According to SOGGA, an Al_As center in tetragonal PtPd5As (space group P4/mmm) (1 in 4) (remark: doubtful: it includes the strain energy of another functional's geometry) has a substitutional energy of -0.5 eV.

At the HSE06 level, the (100) surface of Sc2AlSi2 (space group P4/mbm) (9.8 Å film) shows a calculated energy band gap of 0.0 eV.

According to optB86b-vdW, the (110) surface of KIn2ClBr2 (space group I4/mmm) (12.9 Å film) (remark: doubtful: it includes the strain energy of another functional's geometry) has a surface energy γ of 0.2 J m⁻².

At the r2SCAN level, a V_Se× center in tetragonal BaAg2InSe4 (space group I-42m) (32-atom cell, from the pure elements) shows a formation energy of 1.1 eV.

At the r2SCAN level, the (110) surface of Ca2PdAu (space group Fm-3m) (10.0 Å film) shows a ⟨dNN⟩ of 2.936 angstrom, a slab thickness between the outermost nuclei of 7.755 angstrom and a shortest interatomic distance of 2.873 angstrom.

According to LDA, a neutral Te vacancy (next to 1 Hf and 2 Ti) in a sheet of Hf2TiSe2Te4 (27-atom cell) has a density of states N(E) averaged over approximately EF ± 0.4 eV of 0.431 states/eV per atom.

At the PBEsol+DMFT level, the (10-10) surface plane of hexagonal TaFeB (space group P-62m) (15.3 Å film) shows a maximum PM-phase persistent d-shell moment of 0.519 Bohr magnetons, a maximum instantaneous local moment of a d shell of 1.894 Bohr magnetons and a QP mass enhancement of 1.448.

At the PBEsol level, a (10-10) film of Mn2Fe3Al4 (about 14 Å thick (on the ordered crystal's own axes), with Ga for the outermost Al) shows an E_vac − EF of 4.3 eV.

According to SevenNet-0 (machine-learned potential), an In_Sn center in orthorhombic ZrSnS4 (space group Pmn2_1) (1 in 4) (remark: doubtful: it includes the strain energy of another functional's geometry) has a substitutional energy of 0.2 eV.

According to PBEsol, hexagonal Ti2Co3Si (space group P6_3/mmc) has an E_form of -0.7 eV per atom.

At the HSE06+D3 level, monoclinic RhClI2 (space group C2/m) shows a calculated energy band gap of 2.0 eV.

At the PBEsol level, the (010) surface plane of orthorhombic CrCoP (space group Pnma) (5.2 Å film) shows a total magnetic moment per atom of 0.6 Bohr magnetons per atom.

At the MACE-MPA-0 (machine-learned potential) level, BaSiS3 (space group C2/m) shows an average volume per atom of 27 Å3/atom.

At the HSE06 level, the (001) surface of LaCrF6 (space group Fm-3m) (12.6 Å film) shows a maximum local spin moment of 2.573 Bohr magnetons.

According to HSE06, a neutral Ca vacancy (3-fold site) in Ca5SbP2 (space group I4/mcm) (32-atom cell) has a density of states N(E) averaged over approximately EF ± 0.4 eV of 0.192 states/eV per atom.

At the optB88-vdW level, the (010) surface of LiC2HO2 (space group P-1) (9.4 Å film) shows an ionisation energy of 6.6 eV.